First-principles data

We ran PBEsol ΔSCF on HSE06 geometries on a Ga atom (bonded to 4 O at 1.87 to 1.92 Å; 3.3 Å from the defect's centre; 0.5 Å into the amorphous InGaZnO4 from the interface) at a Ga vacancy with added 2 H (charge +1; 2.0 Å into the amorphous InGaZnO4 from the interface) in a stack of amorphous InGaZnO4 capped with amorphous Al2O3 (remark: atoms' shifts narrowly missed their lab check; one small model of the interface; includes a wider rearrangement of the stack) and found that its Ga 2p core-level shift relative to the same atom in the defect-free structure is -0.08 eV, its initial-state contribution to the Ga 2p core-level shift relative to the same atom without the defect is -0.12 eV and its core-hole screening contribution to the Ga 2p shift with respect to the same atom in the absence of the defect is 0.04 eV.